ThBaLi₂Br₈ in No. 10 was studied in r2SCAN+rVV10, where its electron density of states mass equals 11 m_e, its effective density of conduction states at 300 K equals 9.5e+20 per cm³, its distance to the next conduction band equals 0.00 eV, its hole mass equals 3.5 m_e, its hole density of states mass equals 5.9 m_e and its effective density of valence states at 300 K equals 3.6e+20 per cm³.
Cs₂CaC₂O₆ in No. 166 was studied in r²SCAN, where its electron density of states mass equals 1.8 m_e, its effective density of conduction states at 300 K equals 6.1e+19 per cm³, its distance to the next conduction band equals 0.12 eV, its hole mass equals 3.5 m_e, its hole density of states mass equals 5.0 m_e and its effective density of valence states at 300 K equals 2.8e+20 per cm³.
Within r²SCAN, FrTe₂O₆ in No. 166 is found to have an electron density of states mass of 0.37 m_e, an effective density of conduction states at 300 K of 5.7e+18 per cm³, a distance to the next conduction band of 1.85 eV, a hole mass of 0.65 m_e, a hole density of states mass of 4.3 m_e and an effective density of valence states at 300 K of 2.2e+20 per cm³.
WErB₄ in No. 55 was studied in r²SCAN, where its electron density of states mass equals 1.7 m_e, its effective density of conduction states at 300 K equals 5.4e+19 per cm³, its distance to the next conduction band equals 0.06 eV, its hole mass equals 0.36 m_e, its hole density of states mass equals 1.1 m_e and its effective density of valence states at 300 K equals 2.7e+19 per cm³.
Within r2SCAN+rVV10, Cd₂BiNaCl₈ in No. 10 is found to have an electron density of states mass of 1.1 m_e, an effective density of conduction states at 300 K of 2.7e+19 per cm³, a distance to the next conduction band of 0.64 eV, a hole mass of 2.1 m_e, a hole density of states mass of 3.5 m_e and an effective density of valence states at 300 K of 1.7e+20 per cm³.
Within r²SCAN, K₂TcF₆ (potassium hexafluorotechnetate(IV)) in No. 136 is found to have an electron density of states mass of 35 m_e, an effective density of conduction states at 300 K of 5.2e+21 per cm³, a distance to the next conduction band of its spin of 0.00 eV, a distance to the conduction bottom of the other spin of 1.34 eV, a hole mass of 48 m_e and a hole density of states mass of 21 m_e.
K2BeS2 in Ibam was studied in r²SCAN, where its electron density of states mass equals 0.37 m_e, its effective density of conduction states at 300 K equals 5.6e+18 per cm³, its distance to the next conduction band equals 0.75 eV, its hole mass equals 2.1 m_e, its hole density of states mass equals 2.8 m_e and its effective density of valence states at 300 K equals 1.2e+20 per cm³.
Within r2SCAN+rVV10, C₁₅H₁₃ClNO₂PSe in No. 2 is found to have an electron density of states mass of 6.9 m_e, an effective density of conduction states at 300 K of 4.6e+20 per cm³, a distance to the next conduction band of 0.16 eV, a hole mass of 7.0 m_e, a hole density of states mass of 5.5 m_e and an effective density of valence states at 300 K of 3.3e+20 per cm³.